DFT results

Formula, Symmetry, Theory, Remark, Result
Ta5Pt3, Cmmm, PET-MAD-S 1.6 (machine-learned potential), without LO-TO splitting, top zone-centre optical mode 196 cm-1
trigonal K6O2Se, P-31m, DFT (PBEsol), -, m_e* 0.36 mₑ